DFT results

## WFeIr2 (space group I4/mmm)
DFT-PBEsol results
unit-cell parameter a: 3.827 angstrom
unit-cell parameter c: 7.497 angstrom
crystallographic density D_x: 18.88 g/cc
mean nearest-neighbour (NN) spacing: 2.679 angstrom
closest atom–atom distance: 2.679 angstrom

## Fe2ZrSi2 (space group I4/mmm)
DFT-PBEsol results
unit-cell parameter a: 3.807 angstrom
unit-cell parameter c: 9.262 angstrom
crystallographic density D_x: 6.410 g/cc
mean nearest-neighbour (NN) spacing: 2.359 angstrom
closest atom–atom distance: 2.213 angstrom